First-principles data

trigonal InAlN₂ [P3m1], at a pressure of 6 GPa by r2SCAN -> calculated bandgap 1.48 eV; vs expt.: Al0.5In0.5N (alloy, wurtzite, P63mc): optical gap 2.56 eV (film, sputtered on sapphire, degenerate n-type 10^20-10^21 cm-3, Burstein-Moss shifted)
orthorhombic PtAl₄ [Ccce] by PBEsol -> cell volume per atom 17.4 Å³ per atom